First-principles data

Crystal & Symmetry & Theory & Result \\
\hline
Tl$_{2}$MgBrCl$_{3}$ & Immm & r2SCAN+rVV10 & shortest Mg–Cl distance 2.45 Å; shortest Mg–Br distance 2.60 Å; shortest Tl–Cl distance 3.10 Å \\
CsBaSbSe$_{4}$ & P2$_{1}$/m & r2SCAN+rVV10 & shortest Sb–Se distance 2.47 Å; shortest Ba–Se distance 3.31 Å; shortest Cs–Se distance 3.65 Å \\
Y$_{2}$WRu$_{5}$B$_{2}$ & P4/mbm & r2SCAN & shortest Ru–B distance 2.24 Å; shortest W–Ru distance 2.66 Å; shortest Y–B distance 2.78 Å \\
C$_{6}$H$_{12}$Cl$_{4}$N$_{2}$O$_{2}$Sn & P-1 & r2SCAN+rVV10 & shortest N–H distance 1.01 Å; shortest H–C distance 1.09 Å; shortest C–O distance 1.26 Å; shortest C–Cl distance 1.80 Å; shortest Sn–C distance 2.14 Å; shortest H–Cl distance 2.26 Å \\
Ac$_{2}$ScGaO$_{6}$ & Fm-3m & r2SCAN & shortest Ga–O distance 1.96 Å; shortest Sc–O distance 2.05 Å; shortest Ac–O distance 2.84 Å \\
RbLiAc$_{2}$O$_{4}$ & Cmcm & r2SCAN & shortest Li–O distance 1.95 Å; shortest Ac–O distance 2.40 Å; shortest Rb–O distance 3.22 Å \\
Cs$_{2}$AmBr$_{6}$ & P-3m1 & r2SCAN+rVV10 & shortest Am–Br distance 2.76 Å; shortest Cs–Br distance 3.82 Å \\
CsAg$_{2}$TcCl$_{8}$ & P-1 & r2SCAN+rVV10 & shortest Tc–Cl distance 2.35 Å; shortest Ag–Cl distance 2.44 Å; shortest Cs–Cl distance 3.50 Å \\